According to r2SCAN, Ir2 Rh1 V1 (space group Amm2) has a number of 3d electrons per vanadium atom in filled states of 3.8, an occupied V 3d band center relative to the Fermi level of -2.41 eV, a number of 4d electrons per rhodium atom in filled states of 8.2, an occupied Rh 4d band center relative to the Fermi level of -3.40 eV, a number of 5d electrons per iridium atom in filled states of 7.8 and an occupied Ir 5d band center relative to the Fermi level of -3.77 eV.
At the r2SCAN level, Ba3 Ge3 Zn1 (space group C2/m) shows a number of 4p electrons per germanium atom in filled states of 3.7 and an occupied Ge 4p band center relative to the Fermi level of -2.09 eV.
At the r2SCAN level, Ir1 Mg4 Rh1 Sn2 (space group P-6m2) shows a number of 5p electrons per tin atom in filled states of 3.4 and an occupied Sn 5p band center relative to the Fermi level of -3.12 eV.
According to r2SCAN, Ba4 Lu6 O13 (space group Iba2) has a number of 2p electrons per oxygen atom in filled states of 5.1 and an O 2p-band center vs. VBM (occupied states) of -2.58 eV.
At the r2SCAN level, Ra3CdTa2O9 (space group P-3m1) shows a number of 4d electrons per cadmium atom in filled states of 10, a Cd 4d-band center vs. VBM (occupied states) of -6.19 eV, a number of 5d electrons per tantalum atom in filled states of 2.4, a Ta 5d-band center vs. VBM (occupied states) of -3.04 eV, a number of 2p electrons per oxygen atom in filled states of 5.1 and an O 2p-band center vs. VBM (occupied states) of -1.68 eV.
At the r²SCAN+U level, CuMgRhO4 (space group Imma) shows a number of 3d electrons per copper atom in filled states of 9.2, an occupied Cu 3d band center relative to the Fermi level of -3.85 eV, a number of 4d electrons per rhodium atom in filled states of 7.0, an occupied Rh 4d band center relative to the Fermi level of -3.16 eV, a number of 2p electrons per oxygen atom in filled states of 5.1 and an occupied O 2p band center relative to the Fermi level of -3.93 eV.
According to r²SCAN+U, Sr2LaPuO6 (space group P21/c) has a number of 5f electrons per plutonium atom in filled states of 4.6, a Pu 5f-band center vs. VBM (occupied states) of -1.45 eV, a number of 2p electrons per oxygen atom in filled states of 4.9 and an O 2p-band center vs. VBM (occupied states) of -1.92 eV.
At the r2SCAN level, KAgF5 (space group C2/m) shows a number of 3p electrons per potassium atom in filled states of 6.0, an occupied K 3p band center relative to the Fermi level of -10.04 eV, a number of 4d electrons per silver atom in filled states of 8.6, an occupied Ag 4d band center relative to the Fermi level of -4.95 eV, a number of 2p electrons per fluorine atom in filled states of 5.5 and an occupied F 2p band center relative to the Fermi level of -2.46 eV.